First-principles data

HSE06 gives the oxygen vacancy with added hydrogen near the interface between Al2O3 and (001) germanium (0.4 Å into amorphous Al2O3 from interface 1, the upper Ge(001) face against Al2O3) (remark: one site in one model; shallow levels aren't counted; includes a wider rearrangement of the stack; its rebonding leaves an atom further out short of a bond) a stable charge with the Fermi level at the VBM of Ge of 1 e and a stable charge with the Fermi level at the CBM of Ge of -1 e.